Simulation summary

crystal & symmetry & theory & La 5d PDOS per atom integrated over occupied states & occupied La 5d band center relative to the Fermi level [eV] & La 4f PDOS per atom integrated over occupied states & occupied La 4f band center relative to the Fermi level [eV] & Ni 3d PDOS per atom integrated over occupied states & occupied Ni 3d band center relative to the Fermi level [eV] \\
\hline
LaMg5Ni2 & Immm & DFT (r2SCAN) & 2.6 & -1.72 & 0.2 & -1.15 & 9.1 & -1.59 \\